HISS run on N on O's site with added H near the interface of amorphous HfO2 on amorphous In2O3, 0.6 Å into the amorphous In2O3 from interface 1 (remark: one site in one model; includes a wider rearrangement of the stack; not checked against measurements) finished: binding energy of H relative to a free H atom (positive if bound), charge state +2 before and after binding = 3.55 eV
r2SCAN run on As on Ga's site with added H near the interface of Al2O3 on cation-terminated In0.5Ga0.5As(001), 3.1 Å into the In0.5Ga0.5As from interface 1, the upper cation-terminated (001) face of In0.5Ga0.5As against Al2O3 (remark: one site in one model; the defect moves or rebonds away from this site; its depth differs with its charge; not checked against measurements) finished: binding energy of H relative to a free H atom (positive if bound), charge state 0 before and after binding = 1.75 eV
r2SCAN run on nitrogen dangling bond with two Ga neighbours and one Al neighbour plus an added H atom, near the interface of Si3N4 grown on the polar faces of Al0.25Ga0.75N, at a depth of 1.1 Å in Al0.25Ga0.75N, measured from interface 2 between its N face (000-1) and Si3N4 (remark: one site in one model; a lower structure may be missing; not checked against measurements) finished: binding energy of H relative to a free H atom (positive if bound), charge state 0 before and after binding = 4.81 eV, Eb vs. free H atom (EF = EV of Al0.25Ga0.75N, positive when bound) = 4.81 eV, E_bind(H) (isolated-atom reference, exothermic positive, EF at midgap of Al0.25Ga0.75N) = 4.38 eV, energy cost of removing the bound H as a free atom with EF at the conduction band edge of Al0.25Ga0.75N = 2.93 eV
HSE06 run on V_Ga + H near the interface of an amorphous HfO2 film on amorphous InGa3Zn2O8, 3.0 Å from interface 1 on the amorphous InGa3Zn2O8 side (remark: one site in one model; the defect moves or rebonds away from this site; includes a wider rearrangement of the stack; the passivant doesn't stay bonded at the defect; an unsure charge correction; not checked against measurements) finished: hydrogen binding energy (positive when bound, relative to the free atom) for EF at the top of the valence band of amorphous InGa3Zn2O8 = 5.89 eV
HISS run on an O vacancy with added H near the interface of monoclinic HfO2(001) on amorphous SiO2, 2.5 Å into the monoclinic HfO2 from interface 1 (remark: one site in one model; includes a wider rearrangement of the stack; not checked against measurements) finished: binding energy of H relative to a free H atom (positive if bound), charge state -1 before and after binding = 3.12 eV, binding energy (positive if bound) relative to a free H atom (Fermi level at the CBM of monoclinic HfO2) = 2.89 eV
HSE06 run on O vacancy with added H near the amorphous Al2O3/amorphous SiO2 interface, 1.2 Å from interface 2 on the amorphous Al2O3 side (remark: one site in one model; a lower structure may be missing; the passivant doesn't stay bonded at the defect; includes a wider rearrangement of the stack; an unsure charge correction; not checked against measurements) finished: hydrogen binding energy (positive when bound, relative to the free atom) for EF at the top of the valence band of amorphous Al2O3 = 4.56 eV
HISS run on S on N's site with added H near the interface of Al2O3 on GaN(0001), at a depth of 4.1 Å in GaN, measured from interface 1 between its Ga face (0001) and Al2O3 (remark: one site in one model; not checked against measurements) finished: binding energy of H relative to a free H atom (positive if bound), charge state +1 before and after binding = -0.57 eV, energy cost of removing the bound H as a free atom with EF at the conduction band edge of GaN = 1.45 eV
HISS run on C on O's site with added H near the interface of amorphous Al2O3 on bixbyite In2O3(001), 0.4 Å into the amorphous Al2O3 from interface 1 (remark: one site in one model; the defect moves or rebonds away from this site; the passivant doesn't stay bonded at the defect; includes a wider rearrangement of the stack; an unsure charge correction; its depth differs with its charge; not checked against measurements) finished: binding energy of H relative to a free H atom (positive if bound), charge state +6 before and after binding = 3.59 eV
HSE06 run on (N_O + H) near the a-SiO2/a-InGaZnO4 interface (model 2), 1.5 Å from interface 1 on the amorphous InGaZnO4 side (remark: one site in one model; includes a wider rearrangement of the stack; a lower state of another sort isn't counted; an unsure charge correction; the passivant doesn't stay bonded at the defect; a nearby site is lower; its depth differs with its charge; not checked against measurements) finished: hydrogen binding energy (positive when bound, relative to the free atom) for EF at the top of the valence band of amorphous InGaZnO4 = 5.04 eV, binding energy Eb referenced to an isolated H atom, positive for a bound state, for the Fermi level at the middle of the amorphous InGaZnO4 band gap = 3.73 eV
HSE06 run on N substituting for O, with H added, near the a-Al2O3/a-InGaZnO4 interface, 0.6 Å from interface 2 on the amorphous InGaZnO4 side (remark: one site in one model; includes a wider rearrangement of the stack; an unsure charge correction; its depth differs with its charge; the passivant doesn't stay bonded at the defect; not checked against measurements) finished: binding energy of H relative to a free H atom (positive if bound), charge state +5 before and after binding = 3.12 eV, binding energy of H relative to a free H atom (positive if bound), charge state +4 before and after binding = 3.49 eV, hydrogen binding energy (positive when bound, relative to the free atom) for EF at the top of the valence band of amorphous InGaZnO4 = 5.10 eV, binding energy Eb referenced to an isolated H atom, positive for a bound state, for the Fermi level at the middle of the amorphous InGaZnO4 band gap = 3.79 eV
HISS run on N on O's site with added H near the interface of amorphous Al2O3 on β-Ga2O3(-201), site 5.9 Å deep in the β-Ga2O3 layer from interface 1 (remark: one site in one model; its depth differs with its charge; not checked against measurements) finished: binding energy of H relative to a free H atom (positive if bound), charge state +1 before and after binding = 4.48 eV, binding energy of H relative to a free H atom (positive if bound), charge state 0 before and after binding = 4.28 eV, binding energy (positive if bound) relative to a free H atom (Fermi level at the VBM of β-Ga2O3) = 4.48 eV, binding energy (positive if bound) relative to a free H atom (Fermi level at mid-gap of β-Ga2O3) = 3.98 eV, binding energy (positive if bound) relative to a free H atom (Fermi level at the CBM of β-Ga2O3) = 1.31 eV
HISS run on a Ga vacancy with added H near the interface of amorphous SiO2 on β-Ga2O3(-201), 2.5 Å into the β-Ga2O3 from interface 1 (remark: one site in one model; includes a wider rearrangement of the stack; not checked against measurements) finished: binding energy of H relative to a free H atom (positive if bound), charge state +1 before and after binding = 3.20 eV, binding energy of H relative to a free H atom (positive if bound), charge state 0 before and after binding = 4.73 eV, binding energy (positive if bound) relative to a free H atom (Fermi level at the VBM of β-Ga2O3) = 5.12 eV, binding energy (positive if bound) relative to a free H atom (Fermi level at mid-gap of β-Ga2O3) = 3.88 eV
HISS run on Mg on Ga's site with added H near the interface of SiO2 on the polar faces of GaN, at a depth of 3.5 Å in GaN, measured from interface 1 between its Ga face (0001) and SiO2 (remark: one site in one model; not checked against measurements) finished: binding energy of H relative to a free H atom (positive if bound), charge state 0 before and after binding = 4.14 eV, Eb vs. free H atom (EF = EV of GaN, positive when bound) = 4.14 eV, E_bind(H) (isolated-atom reference, exothermic positive, EF at midgap of GaN) = 2.46 eV, energy cost of removing the bound H as a free atom with EF at the conduction band edge of GaN = 0.43 eV
r2SCAN run on O vacancy with added H near the amorphous HfO2/amorphous Al2O3 interface, 1.9 Å from interface 1 on the amorphous HfO2 side (remark: one site in one model; not checked against measurements) finished: binding energy of H relative to a free H atom (positive if bound), charge state +1 before and after binding = 3.83 eV, binding energy of H relative to a free H atom (positive if bound), charge state 0 before and after binding = 3.55 eV, binding energy of H relative to a free H atom (positive if bound), charge state -1 before and after binding = 3.61 eV, energy required to remove the H atom to a free atom, with the Fermi level at the CBM of amorphous HfO2 = 2.91 eV
HISS run on an O vacancy with added H near the interface of orthorhombic Hf0.5Zr0.5O2(100) on amorphous SiO2, 0.3 Å into the orthorhombic Hf0.5Zr0.5O2 from interface 2 (remark: one site in one model; the passivant doesn't stay bonded at the defect; includes a wider rearrangement of the stack; its depth differs with its charge; not checked against measurements) finished: binding energy (positive if bound) relative to a free H atom (Fermi level at the CBM of orthorhombic Hf0.5Zr0.5O2) = 0.26 eV
r2SCAN run on V_O–H complex near the Al2SiO5/GaN(0001) interface, Al2SiO5/GaN interface #1 (Ga-polar, (0001)), 0.8 Å on the amorphous Al2SiO5 side (remark: one site in one model; not checked against measurements) finished: binding energy of H relative to a free H atom (positive if bound), charge state +1 before and after binding = 3.53 eV, energy cost of removing the bound H as a free atom with EF at the conduction band edge of GaN = 3.36 eV
HSE06 run on a Si vacancy with added H near the interface of SiO2 on the polar faces of 4H-SiC, 0.7 Å into the 4H-SiC from interface 1, the Si face, (0001), of 4H-SiC against SiO2 (remark: one site in one model; the defect moves or rebonds away from this site; includes a wider rearrangement of the stack; a broken-symmetry spin state; not checked against measurements) finished: binding energy of H relative to a free H atom (positive if bound), charge state +1 before and after binding = 1.75 eV
HSE06 run on W substituting for Ga, with H added, near the a-HfO2/a-InGaZnO4 interface, 1.4 Å from interface 1 on the amorphous InGaZnO4 side (remark: one site in one model; not checked against measurements) finished: binding energy of H relative to a free H atom (positive if bound), charge state +1 before and after binding = 3.20 eV, binding energy of H relative to a free H atom (positive if bound), charge state 0 before and after binding = 3.11 eV
HSE06 run on N substituting for O, with H added, near the a-Al2O3/a-In3GaZn2O8 interface, 2.4 Å from interface 1 on the amorphous In3GaZn2O8 side (remark: one site in one model; includes a wider rearrangement of the stack; its depth differs with its charge; the passivant doesn't stay bonded at the defect; not checked against measurements) finished: binding energy of H relative to a free H atom (positive if bound), charge state +5 before and after binding = 2.97 eV, hydrogen binding energy (positive when bound, relative to the free atom) for EF at the top of the valence band of amorphous In3GaZn2O8 = 4.21 eV, binding energy Eb referenced to an isolated H atom, positive for a bound state, for the Fermi level at the middle of the amorphous In3GaZn2O8 band gap = 3.08 eV
HSE06 run on N substituting for O, with H added, near the a-Al2O3/a-InGa3Zn2O8 interface, 0.2 Å from interface 1 on the amorphous InGa3Zn2O8 side (remark: one site in one model; the passivant doesn't stay bonded at the defect; its depth differs with its charge; not checked against measurements) finished: binding energy of H relative to a free H atom (positive if bound), charge state +1 before and after binding = 3.45 eV
HSE06 run on Pt_Si–H complex near the Si(001)/SiO2 interface, 3.6 Å deep in Si, measured from interface 1 (remark: one site in one model; not checked against measurements) finished: binding energy of H relative to a free H atom (positive if bound), charge state +1 before and after binding = 2.53 eV, binding energy of H relative to a free H atom (positive if bound), charge state 0 before and after binding = 2.25 eV, binding energy of H relative to a free H atom (positive if bound), charge state -1 before and after binding = 2.53 eV, binding energy of H relative to a free H atom (positive if bound), charge state -2 before and after binding = 2.40 eV, binding energy relative to an isolated H atom with the Fermi level at the Si valence band maximum (positive = bound) = 2.47 eV, binding energy relative to an isolated H atom with the Fermi level at Si midgap (positive = bound) = 2.27 eV
HSE06+D3(BJ) run on dangling bond on twofold Al-coordinated O with H added near the interface between amorphous Al2O3 and a WSe2 monolayer, 1.3 Å from interface 1 on the amorphous Al2O3 side (remark: one site in one model; a lower structure may be missing; not checked against measurements) finished: binding energy relative to a free H atom, positive if bound, Fermi level at the valence-band top of 1L WSe2 = 4.15 eV, energy released on binding a free H atom, Fermi level at the middle of the monolayer WSe2 band gap = 3.27 eV, binding energy (positive if bound) relative to a free H atom, Fermi level at the CBM of monolayer WSe2 = 2.40 eV
r2SCAN run on O-vacancy–H complex near the interface of HfO2 on SiO2 on Si(001), in amorphous SiO2, 0.1 Å from interface 1, where the upper (001) face of Si meets SiO2 (remark: one site in one model; not checked against measurements) finished: binding energy of H relative to a free H atom (positive if bound), charge state 0 before and after binding = 1.42 eV, binding energy relative to an isolated H atom with the Fermi level at the Si valence band maximum (positive = bound) = 2.05 eV, binding energy relative to an isolated H atom with the Fermi level at Si midgap (positive = bound) = 1.67 eV, Eb vs. free H atom (EF = EC of Si, positive if bound) = 1.64 eV
HISS run on an O vacancy with added H near the interface of Al2O3 on As-terminated GaAs(001), 1.8 Å into the amorphous Al2O3 from interface 1, the upper As-terminated (001) face of GaAs against Al2O3 (remark: one site in one model; not checked against measurements) finished: binding energy of H relative to a free H atom (positive if bound), charge state -1 before and after binding = 3.23 eV, Eb vs. free H atom (EF = EV of GaAs, positive when bound) = 2.62 eV, E_bind(H) (isolated-atom reference, exothermic positive, EF at midgap of GaAs) = 2.36 eV, energy cost of removing the bound H as a free atom with EF at the conduction band edge of GaAs = 3.17 eV
HISS run on an As dangling bond (backed by three Ga) with added H near the interface of HfO2 on GaAs(110), 1.1 Å into the GaAs from interface 2, the lower (110) face of GaAs against HfO2 (remark: one site in one model; a lower structure may be missing; not checked against measurements) finished: binding energy of H relative to a free H atom (positive if bound), charge state 0 before and after binding = 3.08 eV, Eb vs. free H atom (EF = EV of GaAs, positive when bound) = 3.08 eV, E_bind(H) (isolated-atom reference, exothermic positive, EF at midgap of GaAs) = 2.59 eV, energy cost of removing the bound H as a free atom with EF at the conduction band edge of GaAs = 1.78 eV
r2SCAN run on C_Si–H complex near the Si(001)/Si4O5N2 interface, 3.5 Å deep in Si, measured from interface 1 (remark: one site in one model; not checked against measurements) finished: binding energy of H relative to a free H atom (positive if bound), charge state 0 before and after binding = 2.30 eV, binding energy relative to an isolated H atom with the Fermi level at the Si valence band maximum (positive = bound) = 2.30 eV, binding energy relative to an isolated H atom with the Fermi level at Si midgap (positive = bound) = 2.30 eV, Eb vs. free H atom (EF = EC of Si, positive if bound) = 2.30 eV
r2SCAN run on an O vacancy with added H near the interface of amorphous La2O3 on amorphous SiO2, 0.5 Å into the amorphous La2O3 from interface 1 (remark: one site in one model; the defect moves or rebonds away from this site; a lower state of another sort isn't counted; a lower structure may be missing; the passivant doesn't stay bonded at the defect; includes a wider rearrangement of the stack; an unsure charge correction; not checked against measurements) finished: binding energy of H relative to a free H atom (positive if bound), charge state +2 before and after binding = 3.97 eV
HSE06 run on B_Si–H complex near the Si(001)/Si3N4 interface, 9.3 Å deep in Si, measured from interface 1 (remark: one site in one model; not checked against measurements) finished: binding energy of H relative to a free H atom (positive if bound), charge state -1 before and after binding = 1.15 eV, binding energy relative to an isolated H atom with the Fermi level at the Si valence band maximum (positive = bound) = 2.44 eV, binding energy relative to an isolated H atom with the Fermi level at Si midgap (positive = bound) = 1.88 eV, Eb vs. free H atom (EF = EC of Si, positive if bound) = 1.31 eV